First-principles data

According to ωB97M-V/C-PCM//B3LYP-D4, the reaction of the OH⁻ anion with MoO2(OH)–OMoO2OH (model compound for MoO3) that cleaves the Mo–O linkage in water (hydrolysis in 1 M etchant with 3 extra explicit solvent waters) (remark: this method missed its lab check; the metal has fewer neighbors than in many solids, so may react far more easily than its film; the metal may hold too few waters; ωB97M-V's barriers on metals are below measured ones; forms with a further bridge, which can be much lower, were left out) has an overall free-energy barrier ΔG‡ (25 °C, largest climb from the reactants or any earlier minimum) of 38.9 kJ/mol and a log10 of the pseudo-first-order Eyring rate constant per bond in s⁻¹ at 25 °C and 1 mol/L etchant of 6.0.
According to PBEsol ΔSCF on r2SCAN+rVV10 geometries, an O atom (in Cl3HMoO; bonded to H and Mo, and to Hf of the surface) of the adsorbed product of the step O-MoCl4* + H2O → O-MoCl3(OH)* + HCl (earlier: MoCl5 binds at O-H and loses Cl as HCl) on hydroxylated monoclinic HfO2(-111) surface (2.3 terminal OH/nm², 2.3 bridging OH/nm²) (surface concentration Γ = 0.76 nm⁻²) (remark: its lab check passed, but had no case like this; the product may have lower forms) has a BE(O 1s) relative to E_vac of the surface prior to adsorption (single-line experimental calibration) of 536.87 eV and an O 1s binding energy shift relative to the substrate peak of 1.52 eV.
At the r2SCAN+rVV10 level, a neutral P atom on N's site in AlN(0001) covered with H (H on 75% of the outermost-layer atoms, 1.00 nm² cell) (remark: includes a rearrangement of the surface) shows a mean length of the P atom's bonds to the host (in the second atomic layer) of 2.36 Å.
At the PBEsol ΔSCF on r2SCAN+rVV10 geometries level, a C atom (in a molecule with no bond to the surface; bonded to 3 H and N; one of 10 alike) of intact adsorbed Ta(NMe2)5 on β-Si3N4(0001) surface with 6.0 NH2 and 6.0 NH groups per nm² (surface concentration Γ = 0.67 nm⁻²) (remark: its lab check passed, but had no case like this) shows a BE(C 1s) relative to E_vac of the surface prior to adsorption (single-line experimental calibration) of 289.90 eV.
At the r2SCAN on HSE06 geometries level, a cobalt interstitial in gallium monoarsenide (defect charge +1, spin quantum number 1, point symmetry close to -43m (T_d)) shows a summed spin population Σρ(As) of 0.08 electrons, a summed spin population Σρ(Co) of 1.82 electrons and a summed spin population Σρ(Ga) of 0.10 electrons.
According to r²SCAN, a Ga atom (bonded to 4 O; to 5 O without the defect; 3.94 Å from the defect) at interstitial H (charge -1; as a hydroxyl; nearest metals Ga at 2.4 Å, Ga at 2.5 Å, Ga at 2.9 Å, Ga at 3.0 Å and Ga at 3.2 Å) in amorphous ternary oxide containing gallium and zinc in a mole ratio of 5 to 1 (remark: such values missed their lab check; a learned potential made the glass; metals trap two of the electrons; includes a lasting rearrangement of the glass) has a ⁷¹Ga quadrupolar coupling constant C_Q of 22.6 MHz and an asymmetry η_Q of the quadrupole coupling tensor of 0.47.
At the HSE level, an aluminum-site vacancy neighboring aluminum-site silicon in aluminium arsenide (global-minimum configuration found for each charge state) (remark: the spin is unsure; not checked against measurements) shows a lowest principal value of the force dipole tensor at defect charge q = 0 (positive when it dilates the crystal) of -8.1 eV, an intermediate eigenvalue of the elastic dipole tensor in charge state 0 (positive for lattice expansion) of -7.7 eV and a largest principal value of the elastic dipole tensor in charge state 0 (positive for lattice expansion) of -2.2 eV.
At the HSE level, Ca on Al's site next to Ga on Al's site in wurtzite AlN (P63mc) (charge +1, spin 1, about C1 symmetry, nucleus: N with 3 Al at 1.91 to 1.94 Å and 1 Ca at 2.23 Å, 3.75 Å from the atom with the most spin) shows a ¹⁴N isotropic hyperfine coupling constant of 11.2 MHz, a nitrogen-14 anisotropic hyperfine parameter (A∥ − a)/2 of 17.9 MHz, a ¹⁴N quadrupole coupling constant e²qQ/h of 5.24 MHz, an asymmetry of the EFG tensor of 0.02, a net spin within the atom's Voronoi cell of 0.755 electrons and a spin-up minus spin-down s occupation in the atom's PAW sphere of 0.018 electrons.
At the rev-vdW-DF2 level, MoBr4(ads) on Mo3Si(110) with Si termination and a precoverage of 8.9 Si/nm² (surface cell area 1.35 nm²) (remark: an adsorbed state may be short-lived) shows a smallest bond length between Mo of the adsorbate and Si of the surface of 2.56 Å, a shortest Mo(adsorbate)–Mo(surface) bond length of 3.05 Å, a smallest bond length between Br of the adsorbate and Si of the surface of 2.39 Å and a longest Mo–Br bond in the adsorbed species of 2.93 Å.
According to LAK on r2SCAN geometries, an In atom (bonded to 6 O; 3.72 Å from the defect) at interstitial H (charge -1; as a hydroxyl; nearest metals Zn at 2.6 Å, In at 2.8 Å, Ga at 2.8 Å, In at 2.8 Å and Zn at 2.9 Å) in amorphous In-Ga-Zn oxide (In:Ga:Zn = 3:1:2) (remark: such values missed their lab check, which had only other elements; a learned potential made the glass; it may ionize in a larger cell; metals trap two of the electrons, and in HSE06 such forms are almost never as stable as charge +1) has an indium-115 quadrupolar coupling C_Q of 188 MHz.
According to rev-vdW-DF2, SiH4 adsorbed on CsCl-type RuSi(110), Ru/Si termination, O precoverage 13.4 nm⁻² (surface cell area 0.97 nm²) (remark: the surface itself rearranges; the layer rearranges into a lower form than its reference; it may split as it lands; may include a further rebuilding of the surface) has a Si–H bond length in the adsorbate of 1.49 Å.
According to harmonic transition-state theory on r2SCAN+rVV10//rev-vdW-DF2, the decomposition of surface-bound RuOF4 to surface-bound RuOF3 and F on Ru(0001) with 11.8 coadsorbed Si atoms per nm² (surface cell area 1.02 nm²) (remark: the same calculation in rev-vdW-DF2 missed its lab check on clean surfaces' barriers; the layer has a lower arrangement that the search missed; the surface itself rearranges; may be too fast, as any rise to the separated fragments isn't counted; further bonds break past the saddle) has a common logarithm of the reaction probability per molecule striking the surface from the gas at 300 °C of 0.0.
At the G0W0@ωB97X-D3(BJ)//ωB97X-D3(BJ) level, gaseous ZnEt2(OMe2) (name: (dimethyl ether)diethylzinc) shows an ionisation energy of occupied level 1, counted from the highest, degenerate levels grouped of 8.3 eV.
According to rev-vdW-DF2, Al(N(CH3)2)2Cp adsorbed on the Al/Ru-terminated RuAl(110) surface (remark: this method missed its lab check on binding energies; an adsorbate's ring lies on the surface, and has nearly left its metal) has a ΔG of adsorption at 200 °C and a pressure of 10 Pa, harmonic adsorbate model of -2.35 eV, a ΔG of adsorption at 300 °C and a pressure of 10 Pa, harmonic adsorbate model of -1.97 eV and a ΔG of adsorption at 400 °C and a pressure of 10 Pa, harmonic adsorbate model of -1.60 eV.
At the HSE06 on r2SCAN geometries level, an O atom (bonded to 2 In and 1 Ga at 1.88 to 2.13 Å) in amorphous ternary oxide containing indium and gallium in a mole ratio of 2 to 1 (sample 8, generated by quenching, no defect introduced) (remark: such values missed their lab check; a learned potential made the glass) shows a ¹⁷O C_Q of -3.58 MHz.
At the PBE0-D3(BJ)//ωB97X-D3(BJ) level, the gas-phase dissociative ionization e⁻ + ScCp2Br → ScCp2 + Br⁺ + 2 e⁻ (remark: not checked against measurements) shows a thermochemical threshold at 0 K of 16.08 eV.
According to LAK on r2SCAN geometries, an In atom (bonded to 6 O; 3.57 Å from the defect) at interstitial H (charge +1; as a hydroxyl; nearest metals Ga at 2.3 Å, Ga at 2.4 Å, Ga at 2.7 Å, Ga at 2.8 Å and In at 2.9 Å) in amorphous ternary oxide containing indium and gallium in a mole ratio of 1 to 1 (remark: such values missed their lab check, which had only other elements; a learned potential made the glass) has an indium-115 quadrupolar coupling C_Q of 136 MHz.
At the DD-r2SCAN level, a hydrogen interstitial in zinc telluride (total magnetic moment 0 μB for q = +1 and 1 μB for q = 0) (remark: one charge is never the lowest (negative U); such values missed their lab check) shows a vertical optical emission energy, conduction band to defect, charge +1 before capture of 0.12 eV, a vertical photoionization energy for electron emission from charge state 0 of 1.61 eV, an E_em^vert (h⁺ capture, initial q = 0) of 0.88 eV and an optical ionization energy (vertical) for hole detrapping from charge +1 of 2.37 eV.
At the DD-RSH-CAM level, Mg on Al's site in Al4Sb3As (P-43m) (an ordered alloy) (remark: this method missed its lab check) shows a most positive stable charge state of 0.00 e and a minimum stable charge q_min of -1 e.
According to RPBE//rev-vdW-DF2, the dissociation of adsorbed O2 into 2 O adatoms on Ir(111) at a Cp coverage of 1.2 nm⁻² (surface cell area 1.61 nm²) has an activation energy from the adsorbed reactant of 0.01 eV and a transition-state energy relative to the separately adsorbed products of 2.18 eV.
At the r²SCAN level, B on Si's site next to Be on Si's site in 4H-SiC (P63mc) (4H polytype, charge -1, C1 symmetry) shows a d_min(B–C) at the defect of 1.599 Å, an average Be–C bond length over 3 bonds to the defect Be of 1.798 Å and a total spin magnetic moment of 0 Bohr magnetons.
According to harmonic transition-state theory on rev-vdW-DF2, SiH4* → SiH3* + H* on F-precovered, Si-terminated tetragonal MoSi2(112) (16.9 F/nm²) (surface cell area 1.24 nm²) (remark: this method missed its lab check on clean surfaces' barriers; the layer has a lower arrangement that the search missed; the surface itself rearranges; the layer rearranges into a higher form than its reference, and a lower one may exist; may include a further rebuilding of the surface) has a decadic logarithm of the reactive sticking coefficient at 300 °C in the absence of blocking by the layer of -15.8.
According to r²SCAN, bulk AlP (F-43m) in which 3.12% of the aluminum sites are occupied by zinc (impurity density 7.6×10²⁰ cm⁻³) (neutral dopants on a regular lattice, r2SCAN cell of the dopant-free crystal, SOC off) (remark: not checked against measurements) has a depth of E_F below the valence-band edge for rigid undoped-host bands with the same hole count of 0.129 eV and a rigid-band DOS at E_F of the host at the same p-type carrier concentration of 8.5e+21 per eV per cm³.
At the harmonic transition-state theory on RPBE//rev-vdW-DF2 level, CH3F* → CH3* + F* on the Si-terminated Mo5Si3(110) surface (remark: a structure isn't fully relaxed; the reactant is unbound in this method, so this means little) shows a log10(k_1/s⁻¹), forward step, T = 200 °C of 3.9, a log10(k_1/s⁻¹), forward step, T = 300 °C of 5.4 and a log10(k_1/s⁻¹), forward step, T = 400 °C of 6.5.